Calculations on the Cl_O–Cl_O complex in sapphire (aluminum(III) oxide) (charge +2, atom: Al with 4 O at 1.79 to 1.94 Å and 2 Cl at 2.27 to 2.29 Å, 2.3 Å from the defect) with r2SCAN yield a net Bader charge on Al in the ground state of 2.49 e and a change in Al Bader charge relative to the perfect crystal of -0.02 e.
With r2SCAN on r2SCAN+rVV10 geometries, we obtain for a surface Al atom (bonded to 3 N, and to C of the adsorbate; level with the adsorbate-free surface's top heavy atom) beside reacted AlMe3 (split into C2H6Al (on Al and N) and CH3 (on Al)) on pristine AlN(10-10) (1.08 nm⁻² coverage) (remark: other products may be lower) an Al Bader charge (ground state) of 2.39 e and a net Bader charge of the core-ionized aluminum atom, core-hole charge included of 2.61 e.